## H|Si1Ge1|Br at −1.5% strain with 5×10¹² electrons per cm²
VASP (PBE, rigid bands) results
Stark-effect gap shift ΔE_g: -75 meV
capacitive equivalent thickness: 1.77 nm